DFT results

We ran r2SCAN on Pd2NiCo in #139 and found that its site magnetic moment (max.) is 2.22 μB, its volume magnetization μ0M is 0.79 T and its Fermi-level spin polarization magnitude is 77 %. We ran a fit to the RPA's screening (on r2SCAN's bands) on AlZn2LiS4 in #82 and found that its inverse screening length is 1.25 Å⁻¹. When RhPtCa2O6 in #14 is calculated with r2SCAN, the magnetic moment per atom is 0.00 Bohr magnetons per atom. When CdRh4Y in #216 is calculated with r2SCAN, the heat of formation is -0.46 eV/atom.